We ran r2SCAN meta-GGA on Ga8B4AsPSb10 [Cm, No. 8] and found that its average B-site bond length (4 nearest neighbors) is 2.403 angstrom.

When In2B4AsPSb4 [Cm, No. 8] is calculated with r2SCAN meta-GGA, the average B-site bond length (4 nearest neighbors) is 2.163 angstrom.